Relaxed structures from a DFT study of CHCCCC adsorbed on Al/Ru-terminated RuAl(110)

They can include metastable forms and reference structures, such as a clean host or a free molecule. Learned potentials proposed many of the starting structures, and made any amorphous part.

A slab (Al32C5HRu32), relaxed in rev-vdW-DF2 with the first 32 atoms held:
70
Lattice="10.3674 0 0 -3.4558 9.7744 0 0 0 22.5" pbc="T T F"
Ru 0.864 1.222 6
Al 3.456 1.222 6
Ru 6.048 1.222 6
Al 8.639 1.222 6
Al 0 3.665 6
Ru 2.592 3.665 6
Al 5.184 3.665 6
Ru 7.776 3.665 6
Ru -0.864 6.109 6
Al 1.728 6.109 6
Ru 4.32 6.109 6
Al 6.912 6.109 6
Al -1.728 8.553 6
Ru 0.864 8.553 6
Al 3.456 8.553 6
Ru 6.048 8.553 6
Al 0 0 8.116
Ru 2.592 0 8.116
Al 5.184 0 8.116
Ru 7.776 0 8.116
Ru -0.864 2.444 8.116
Al 1.728 2.444 8.116
Ru 4.32 2.444 8.116
Al 6.912 2.444 8.116
Al -1.728 4.887 8.116
Ru 0.864 4.887 8.116
Al 3.456 4.887 8.116
Ru 6.048 4.887 8.116
Ru -2.592 7.331 8.116
Al 0 7.331 8.116
Ru 2.592 7.331 8.116
Al 5.184 7.331 8.116
Ru 0.85 1.21 10.218
Al 3.436 1.215 10.224
Ru 6.032 1.21 10.179
Al 8.639 1.216 10.247
Al 0.019 3.654 10.195
Ru 2.59 3.67 10.195
Al 5.164 3.685 10.185
Ru 7.778 3.669 10.241
Ru -0.856 6.109 10.199
Al 1.741 6.127 10.227
Ru 4.328 6.117 10.234
Al 6.91 6.108 10.246
Al -1.728 8.538 10.19
Ru 6.046 8.55 10.248
Ru 0.866 8.56 10.206
Al 3.455 8.561 10.189
Al 6.723 2.466 12.187
Al -1.56 4.865 12.242
Al 5.122 0.08 12.343
Al 1.746 2.349 12.346
Ru 4.245 2.52 12.28
Ru 0.93 4.836 12.286
Al 0.068 7.264 12.345
Al 5.161 7.389 12.336
Ru 2.62 7.46 12.305
Al -3.432 9.714 12.328
Ru -0.887 9.667 12.296
Ru -0.781 2.431 12.399
Al 3.409 4.995 12.358
Ru -2.562 7.253 12.431
Ru 7.759 0.092 12.456
Ru 5.939 4.883 12.477
C 8.078 1.661 13.596
C 7.444 5.498 13.816
C 8.074 2.975 13.926
C 6.5 6.531 13.889
C 7.29 4.103 14.007
H 5.976 6.823 14.806

A slab (Al32C5HRu32), relaxed in rev-vdW-DF2 with the first 32 atoms held:
70
Lattice="10.3674 0 0 -3.4558 9.7744 0 0 0 22.5" pbc="T T F"
Ru 0.864 1.222 6
Al 3.456 1.222 6
Ru 6.048 1.222 6
Al 8.639 1.222 6
Al 0 3.665 6
Ru 2.592 3.665 6
Al 5.184 3.665 6
Ru 7.776 3.665 6
Ru -0.864 6.109 6
Al 1.728 6.109 6
Ru 4.32 6.109 6
Al 6.912 6.109 6
Al -1.728 8.553 6
Ru 0.864 8.553 6
Al 3.456 8.553 6
Ru 6.048 8.553 6
Al 0 0 8.116
Ru 2.592 0 8.116
Al 5.184 0 8.116
Ru 7.776 0 8.116
Ru -0.864 2.444 8.116
Al 1.728 2.444 8.116
Ru 4.32 2.444 8.116
Al 6.912 2.444 8.116
Al -1.728 4.887 8.116
Ru 0.864 4.887 8.116
Al 3.456 4.887 8.116
Ru 6.048 4.887 8.116
Ru -2.592 7.331 8.116
Al 0 7.331 8.116
Ru 2.592 7.331 8.116
Al 5.184 7.331 8.116
Ru 0.887 1.22 10.216
Al 3.458 1.221 10.239
Ru 6.068 1.24 10.218
Al 8.669 1.244 10.192
Ru 2.601 3.645 10.216
Al -0.003 3.667 10.224
Al 5.178 3.685 10.192
Ru 7.777 3.679 10.192
Ru -0.876 6.103 10.192
Al 1.717 6.074 10.192
Al 6.904 6.114 10.237
Ru 0.854 8.528 10.218
Al -1.748 8.552 10.192
Al 3.459 8.55 10.211
Ru 4.308 6.133 10.252
Ru 6.021 8.556 10.252
Al 1.73 9.773 12.102
Al 0.014 0.032 12.335
Ru 9.489 2.435 12.31
Al 1.69 2.471 12.34
Al 6.945 2.453 12.323
Ru 6.016 4.815 12.308
Ru 0.866 4.903 12.31
Al 3.429 4.865 12.335
Al 0.002 7.297 12.322
Ru -2.534 7.383 12.309
Ru 2.586 0.015 12.434
Ru 4.304 2.447 12.434
Al 8.617 4.902 12.353
Ru 2.598 7.325 12.373
Ru 4.328 9.771 12.373
Al 5.291 7.255 12.479
C 3.93 8.215 13.661
C 4.21 0.693 13.813
C 3.071 1.495 13.905
C 2.816 9.013 13.867
C 1.791 9.734 14.358
H 2.586 1.835 14.825

A slab (Al32C5HRu32), relaxed in rev-vdW-DF2 with the first 32 atoms held:
70
Lattice="10.3674 0 0 -3.4558 9.7744 0 0 0 22.5" pbc="T T F"
Ru 0.864 1.222 6
Al 3.456 1.222 6
Ru 6.048 1.222 6
Al 8.639 1.222 6
Al 0 3.665 6
Ru 2.592 3.665 6
Al 5.184 3.665 6
Ru 7.776 3.665 6
Ru -0.864 6.109 6
Al 1.728 6.109 6
Ru 4.32 6.109 6
Al 6.912 6.109 6
Al -1.728 8.553 6
Ru 0.864 8.553 6
Al 3.456 8.553 6
Ru 6.048 8.553 6
Al 0 0 8.116
Ru 2.592 0 8.116
Al 5.184 0 8.116
Ru 7.776 0 8.116
Ru -0.864 2.444 8.116
Al 1.728 2.444 8.116
Ru 4.32 2.444 8.116
Al 6.912 2.444 8.116
Al -1.728 4.887 8.116
Ru 0.864 4.887 8.116
Al 3.456 4.887 8.116
Ru 6.048 4.887 8.116
Ru -2.592 7.331 8.116
Al 0 7.331 8.116
Ru 2.592 7.331 8.116
Al 5.184 7.331 8.116
Ru 0.863 1.221 10.209
Ru 6.062 1.247 10.177
Al 8.652 1.212 10.171
Al -0.012 3.664 10.233
Ru 2.59 3.661 10.214
Al 5.176 3.679 10.195
Ru 7.774 3.655 10.203
Ru -0.857 6.106 10.203
Al 1.746 6.104 10.204
Al 6.924 6.092 10.21
Ru 0.863 8.546 10.218
Al 3.469 8.535 10.241
Ru 6.041 8.534 10.239
Al -1.736 8.56 10.211
Al 3.432 1.234 10.256
Ru 4.33 6.121 10.257
Al 5.227 0.099 12.105
Ru 9.427 2.326 12.298
Al 1.621 2.494 12.307
Ru 6.055 4.813 12.3
Ru 0.871 4.942 12.297
Al 3.458 4.877 12.322
Ru -2.509 7.259 12.289
Al -3.407 9.698 12.311
Ru 7.766 0.046 12.408
Ru 2.577 0.06 12.443
Al 6.853 2.445 12.363
Al -1.699 4.81 12.355
Al 5.334 7.236 12.4
Ru 2.558 7.345 12.447
Al 0.003 7.389 12.376
Ru 4.262 2.44 12.455
C 4.183 8.127 13.701
C 1.676 8.697 13.927
C 3.083 8.887 13.898
C 0.602 9.547 13.866
C 3.67 1.128 13.966
H 3.246 1.57 14.878

A slab (Al32C5HRu32), relaxed in rev-vdW-DF2 with the first 32 atoms held:
70
Lattice="10.3674 0 0 -3.4558 9.7744 0 0 0 22.5" pbc="T T F"
Ru 0.864 1.222 6
Al 3.456 1.222 6
Ru 6.048 1.222 6
Al 8.639 1.222 6
Al 0 3.665 6
Ru 2.592 3.665 6
Al 5.184 3.665 6
Ru 7.776 3.665 6
Ru -0.864 6.109 6
Al 1.728 6.109 6
Ru 4.32 6.109 6
Al 6.912 6.109 6
Al -1.728 8.553 6
Ru 0.864 8.553 6
Al 3.456 8.553 6
Ru 6.048 8.553 6
Al 0 0 8.116
Ru 2.592 0 8.116
Al 5.184 0 8.116
Ru 7.776 0 8.116
Ru -0.864 2.444 8.116
Al 1.728 2.444 8.116
Ru 4.32 2.444 8.116
Al 6.912 2.444 8.116
Al -1.728 4.887 8.116
Ru 0.864 4.887 8.116
Al 3.456 4.887 8.116
Ru 6.048 4.887 8.116
Ru -2.592 7.331 8.116
Al 0 7.331 8.116
Ru 2.592 7.331 8.116
Al 5.184 7.331 8.116
Ru 0.862 1.214 10.206
Al 3.456 1.237 10.191
Ru 6.049 1.224 10.248
Al 8.639 1.213 10.189
Al -0.014 3.647 10.227
Ru 2.583 3.666 10.199
Al 5.184 3.666 10.246
Ru 7.766 3.657 10.233
Ru -0.862 6.104 10.195
Al 1.708 6.12 10.195
Ru 4.317 6.105 10.241
Al 6.931 6.089 10.185
Al -1.709 8.559 10.224
Ru 0.878 8.564 10.218
Al 3.457 8.559 10.247
Ru 6.063 8.564 10.179
Al 3.287 4.908 12.241
Al 5.372 7.308 12.187
Ru 2.615 0.108 12.296
Al 5.159 0.059 12.327
Ru 9.474 2.314 12.305
Al 6.932 2.384 12.336
Al 1.658 2.511 12.345
Ru 0.795 4.938 12.286
Ru -2.517 7.254 12.28
Al -0.019 7.425 12.345
Al -3.394 9.694 12.343
Ru 4.288 2.518 12.432
Al -1.683 4.778 12.358
Ru 2.508 7.342 12.399
Ru 6.153 4.89 12.476
Ru 4.336 9.681 12.457
C 4.016 8.111 13.596
C 4.649 4.274 13.815
C 5.592 3.24 13.889
C 4.02 6.797 13.925
C 4.806 5.67 14.007
H 6.118 2.952 14.805

A slab (Al32C5HRu32), relaxed in rev-vdW-DF2 with the first 32 atoms held:
70
Lattice="10.3674 0 0 -3.4558 9.7744 0 0 0 22.5" pbc="T T F"
Ru 0.864 1.222 6
Al 3.456 1.222 6
Ru 6.048 1.222 6
Al 8.639 1.222 6
Al 0 3.665 6
Ru 2.592 3.665 6
Al 5.184 3.665 6
Ru 7.776 3.665 6
Ru -0.864 6.109 6
Al 1.728 6.109 6
Ru 4.32 6.109 6
Al 6.912 6.109 6
Al -1.728 8.553 6
Ru 0.864 8.553 6
Al 3.456 8.553 6
Ru 6.048 8.553 6
Al 0 0 8.116
Ru 2.592 0 8.116
Al 5.184 0 8.116
Ru 7.776 0 8.116
Ru -0.864 2.444 8.116
Al 1.728 2.444 8.116
Ru 4.32 2.444 8.116
Al 6.912 2.444 8.116
Al -1.728 4.887 8.116
Ru 0.864 4.887 8.116
Al 3.456 4.887 8.116
Ru 6.048 4.887 8.116
Ru -2.592 7.331 8.116
Al 0 7.331 8.116
Ru 2.592 7.331 8.116
Al 5.184 7.331 8.116
Ru 0.867 1.228 10.217
Al 3.461 1.218 10.223
Ru 6.041 1.23 10.205
Al 8.63 1.211 10.174
Al 0.011 3.658 10.23
Ru 2.586 3.66 10.217
Al 5.182 3.681 10.196
Ru 7.777 3.666 10.239
Ru -0.864 6.107 10.239
Al 1.735 6.122 10.174
Ru 4.318 6.115 10.216
Al 6.898 6.118 10.25
Al -1.743 8.549 10.196
Ru 0.854 8.556 10.205
Al 3.439 8.565 10.216
Ru 6.041 8.552 10.216
Ru 7.764 0.082 12.287
Al 1.827 2.374 12.333
Ru 4.372 2.481 12.294
Al 3.463 4.898 12.347
Al 8.621 4.901 12.254
Ru 2.51 7.314 12.287
Al 5.063 7.416 12.286
Ru -0.882 9.712 12.294
Al 6.904 9.764 12.347
Al 5.166 0.013 12.361
Ru -0.809 2.411 12.383
Al 6.931 2.483 12.356
Ru 0.913 4.846 12.383
Ru 6.014 4.93 12.433
Al -0.031 7.3 12.356
Ru 7.724 7.348 12.433
C -0.275 3.86 13.623
C 6.241 6.583 13.835
C 7.372 5.782 13.926
C -1.044 4.403 14.606
C 8.286 5.137 14.723
H 5.704 6.962 14.713
